DFT results

compound, symmetry, system, theory, remark, result
Sb4Se3, R-3m, -, rev-vdW-DF2, -, Hill shear modulus 23.19 GPa; VRH Young's modulus 58.61 GPa; single-crystal elastic constant C11 85.49 GPa; single-crystal elastic constant C12 28.20 GPa; single-crystal elastic constant C13 29.37 GPa; single-crystal elastic constant C33 44.92 GPa
Mo3Te4, R-3, "+2% uniaxial strain along [0001], other dimensions held", DFT-r2SCAN, -, average distance from each atom to its closest neighbor 2.718 Å; shortest Te–neighbor distance in the first coordination shell 2.739 Å; longest Te bond length in the first coordination shell 2.917 Å
Mg2ZnCdO4, C2/m, -, mBEEF, -, atomic volume 10.5 Å³/atom
Ti4FeRh, P4/mmm, -, DFT-r2SCAN, -, R at 589 nm 61.77 %; index of refraction n for 589 nm light 3.992; imaginary part of the refractive index at 589 nm 4.105; index of refraction n for 193 nm light 0.861; imaginary part of the refractive index at 193 nm 2.466
SrScNi2Ga2, P-3m1, using the SrScPt2Ga2 cell parameters, PBEsol+DMFT, -, maximum PM-phase persistent d-shell moment 0.075 μ_B; max. instantaneous d moment 1.011 μ_B; quasiparticle mass enhancement 1.144
MnPt7, Cmmm, +0.75% biaxial strain in the (001) plane, DFT-PBEsol, -, longest Pt bond length in the first coordination shell 2.863 Å; out-of-plane strain normal to (001) -0.979 %
In2GaPSb2, I-4m2, -, DFT (LDA), -, Hill shear modulus 29.05 GPa; VRH Young's modulus 74.32 GPa; single-crystal elastic constant C11 100.1 GPa; single-crystal elastic constant C12 25.34 GPa; single-crystal elastic constant C13 42.66 GPa; single-crystal elastic constant C33 83.57 GPa
Y3Rh2LiIn3, P-62m, -, PET-OMAD-S (machine-learned potential), -, bulk modulus B 78 GPa
TiSeTe, P2_1/m, -, r²SCAN+D3(BJ), -, Ti-site bond length averaged over the 6 nearest neighbours 2.656 Å
Cd2SnGeP4, Fmm2, -, DFT-HSE06, doubtful: it includes the strain energy of another functional's geometry, energy relative to the I-4 ordering 47.31 meV atom⁻¹
Nb6NiPt, Pm-3, -, DFT-HSE06, without LO-TO splitting, maximum zone-center phonon frequency (no LO-TO splitting) 316 cm-1
Rb4HClBr2, P2/m, -, DFT-PBEsol, -, E_form -1.45 eV atom⁻¹
GaInAs2, Pmc2_1, -, DFT-r2SCAN, -, atomic volume 25.5 Å³/atom
TiPbSe, P4/nmm, -, DFT-r2SCAN, -, atomic volume 22.0 Å³/atom
Ag2TeBr6, R-3, -, rev-vdW-DF2, -, bulk modulus B 18 GPa
NaBaTiBiO6, F-43m, -1% (001) biaxial strain, DFT-HSE06, doubtful: two programs disagree under PBEsol, calculated VBM–CBM gap 2.46 eV
Zr2Pd2InAs, I-42d, -, mBEEF, -, reciprocal of the direction-averaged inverse hole effective mass 0.649 m_e
GaSeS, Pmna, -, DFT-HSE06, -, electron effective mass 0.53 m_e
CsCuGeF6, P312, -, DFT-HSE06, -, electron effective mass 0.60 m_e
HgCdSeTe, P-4m2, "Pmm2 configuration, 33% heteroatomic pairs", DFT-PBEsol, -, calculated VBM–CBM gap 0.00 eV
Rb2GeClBr5, I4mm, +1.6% (001) biaxial strain, DFT-HSE06, -, lattice constant a 7.646 Å; lattice constant c 10.40 Å; crystallographic density D_x 3.704 g/cc; average distance from each atom to its closest neighbor 2.724 Å; shortest Ge–neighbor distance in the first coordination shell 2.290 Å; longest Ge bond length in the first coordination shell 2.490 Å
AgCu4In3, P3m1, -, DFT-PBEsol, -, E_form 0.20 eV atom⁻¹
PbGe2Br6, C2/m, -, mTASK, -, median ħω of optical transitions 6.498 eV
Sr2In6Sn, P-3m1, -, DFT-r2SCAN, -, E_form -0.40 eV atom⁻¹
HfZr3Mo2Si4, Immm, -, DFT-r2SCAN, -, E_form -0.84 eV atom⁻¹
MgZr3N4, Pm-3m, -, DFT-r2SCAN, doubtful, bulk modulus B 244 GPa
Cs3BiAs6Se12, P-3, -, DFT-HSE06, -, calculated lowest direct bandgap 2.490 eV; reciprocal of the direction-averaged inverse hole effective mass 2.116 m_e
Ca2TeF2, P-3m1, -, DFT (LDA), -, Hill shear modulus 33.31 GPa; VRH Young's modulus 84.45 GPa; single-crystal elastic constant C11 88.02 GPa; single-crystal elastic constant C12 34.15 GPa; single-crystal elastic constant C13 46.25 GPa
MgScS2, R-3m, -, DFT-PBEsol, -, Debye temperature from elastic constants 539.9 K
MgGeF6, P-31c, -, DFT-r2SCAN, -, electron effective mass 0.63 m_e
Ta5AgIn4, P4/mmm, P = 8 GPa, DFT-r2SCAN, -, calculated VBM–CBM gap 0.00 eV
Ta2Mo2S7Te, P3m1, "ε_[1-100] = +0.5%, uniaxial", rev-vdW-DF2, -, atomic volume 19.6 Å³/atom